Computed values

We ran DFT-r2SCAN on Y2Sc2Sn2C in I4/mmm and found that its plasma frequency is 0.83 eV, its RMS Fermi velocity is 4.18 ×10⁵ m/s, its ρ0λ product is 327 ×10⁻¹⁶ Ω m², its lowest Drude plasma frequency is 0.67 eV, its maximum plasma energy ħω_p is 1.07 eV and its ρλ product along the best axis is 215 ×10⁻¹⁶ Ω m².

When Cu2InTe3 in Imm2 is calculated with r2SCAN+rVV10, the plasma frequency is 3.35 eV, the RMS Fermi velocity is 5.41 ×10⁵ m/s, the ρ0λ product is 24.6 ×10⁻¹⁶ Ω m², the lowest Drude plasma frequency is 3.04 eV, the maximum plasma energy ħω_p is 3.61 eV and the ρλ product along the best axis is 21.5 ×10⁻¹⁶ Ω m².

When CaCuZn3 in Cmcm is calculated with DFT-r2SCAN, the plasma frequency is 6.35 eV, the RMS Fermi velocity is 7.73 ×10⁵ m/s, the ρ0λ product is 10.2 ×10⁻¹⁶ Ω m², the lowest Drude plasma frequency is 5.72 eV, the maximum plasma energy ħω_p is 6.72 eV and the ρλ product along the best axis is 8.82 ×10⁻¹⁶ Ω m².

When FeNi15Ge4 in P4/mmm is calculated with DFT-r2SCAN, the plasma frequency is 1.96 eV, the RMS Fermi velocity is 1.89 ×10⁵ m/s, the ρ0λ product is 31.0 ×10⁻¹⁶ Ω m², the lowest Drude plasma frequency is 1.34 eV, the maximum plasma energy ħω_p is 2.21 eV and the ρλ product along the best axis is 25.2 ×10⁻¹⁶ Ω m².

We ran DFT-r2SCAN on LaAu2GaGe in P4/nmm and found that its plasma frequency is 4.90 eV, its RMS Fermi velocity is 7.39 ×10⁵ m/s, its ρ0λ product is 16.3 ×10⁻¹⁶ Ω m², its lowest Drude plasma frequency is 4.31 eV, its maximum plasma energy ħω_p is 5.17 eV and its ρλ product along the best axis is 14.5 ×10⁻¹⁶ Ω m².

When ZrTaMnRu in P4mm is calculated with DFT-r2SCAN, the plasma frequency is 3.57 eV, the RMS Fermi velocity is 5.56 ×10⁵ m/s, the ρ0λ product is 23.9 ×10⁻¹⁶ Ω m², the lowest Drude plasma frequency is 3.27 eV, the maximum plasma energy ħω_p is 3.71 eV and the ρλ product along the best axis is 22.8 ×10⁻¹⁶ Ω m².

We ran DFT-r2SCAN on MgPt2Zn5 in Immm and found that its plasma frequency is 6.06 eV, its RMS Fermi velocity is 8.78 ×10⁵ m/s, its ρ0λ product is 12.7 ×10⁻¹⁶ Ω m², its lowest Drude plasma frequency is 4.93 eV, its maximum plasma energy ħω_p is 7.11 eV and its ρλ product along the best axis is 9.49 ×10⁻¹⁶ Ω m².

When Y3Ag4Zn4 in Immm is calculated with DFT-r2SCAN, the plasma frequency is 4.71 eV, the RMS Fermi velocity is 5.32 ×10⁵ m/s, the ρ0λ product is 12.7 ×10⁻¹⁶ Ω m², the lowest Drude plasma frequency is 4.38 eV, the maximum plasma energy ħω_p is 4.91 eV and the ρλ product along the best axis is 11.1 ×10⁻¹⁶ Ω m².

We ran DFT-r2SCAN on Cs2Zn3RhF12 in R-3m and found that its plasma frequency is 0.62 eV, its RMS Fermi velocity is 0.88 ×10⁵ m/s, its ρ0λ product is 152 ×10⁻¹⁶ Ω m², its lowest Drude plasma frequency is 0.23 eV, its maximum plasma energy ħω_p is 0.74 eV and its ρλ product along the best axis is 118 ×10⁻¹⁶ Ω m².

When Ta4Ni3Te16 in C2/m is calculated with r2SCAN+rVV10, the plasma frequency is 1.80 eV, the RMS Fermi velocity is 3.94 ×10⁵ m/s, the ρ0λ product is 66.0 ×10⁻¹⁶ Ω m², the lowest Drude plasma frequency is 0.51 eV, the maximum plasma energy ħω_p is 2.96 eV and the ρλ product along the best axis is 26.1 ×10⁻¹⁶ Ω m².

We ran DFT-r2SCAN on La2Co5B4 in C2/m and found that its plasma frequency is 2.52 eV, its RMS Fermi velocity is 2.52 ×10⁵ m/s, its ρ0λ product is 21.4 ×10⁻¹⁶ Ω m², its lowest Drude plasma frequency is 2.15 eV, its maximum plasma energy ħω_p is 2.99 eV and its ρλ product along the best axis is 16.5 ×10⁻¹⁶ Ω m².

When Y2Ir5GaB2 in P4/mbm is calculated with DFT-r2SCAN, the plasma frequency is 2.16 eV, the RMS Fermi velocity is 3.37 ×10⁵ m/s, the ρ0λ product is 39.4 ×10⁻¹⁶ Ω m², the lowest Drude plasma frequency is 1.77 eV, the maximum plasma energy ħω_p is 2.78 eV and the ρλ product along the best axis is 23.3 ×10⁻¹⁶ Ω m².

We ran r2SCAN+rVV10 on Ta2MoTe6 in C2/m and found that its plasma frequency is 1.43 eV, its RMS Fermi velocity is 2.79 ×10⁵ m/s, its ρ0λ product is 72.4 ×10⁻¹⁶ Ω m², its lowest Drude plasma frequency is 0.86 eV, its maximum plasma energy ħω_p is 2.01 eV and its ρλ product along the best axis is 39.8 ×10⁻¹⁶ Ω m².

We ran DFT-r2SCAN on Ti2Pd4Pt in C2/m and found that its plasma frequency is 3.37 eV, its RMS Fermi velocity is 3.95 ×10⁵ m/s, its ρ0λ product is 18.5 ×10⁻¹⁶ Ω m², its lowest Drude plasma frequency is 2.86 eV, its maximum plasma energy ħω_p is 3.63 eV and its ρλ product along the best axis is 16.7 ×10⁻¹⁶ Ω m².

When Y4PtAg3 in P4/mmm is calculated with DFT-r2SCAN, the plasma frequency is 5.05 eV, the RMS Fermi velocity is 6.10 ×10⁵ m/s, the ρ0λ product is 12.3 ×10⁻¹⁶ Ω m², the lowest Drude plasma frequency is 4.97 eV, the maximum plasma energy ħω_p is 5.09 eV and the ρλ product along the best axis is 11.5 ×10⁻¹⁶ Ω m².

We ran DFT-r2SCAN on MgPd6Au2 in C2/m and found that its plasma frequency is 3.63 eV, its RMS Fermi velocity is 3.11 ×10⁵ m/s, its ρ0λ product is 14.5 ×10⁻¹⁶ Ω m², its lowest Drude plasma frequency is 3.22 eV, its maximum plasma energy ħω_p is 3.91 eV and its ρλ product along the best axis is 11.0 ×10⁻¹⁶ Ω m².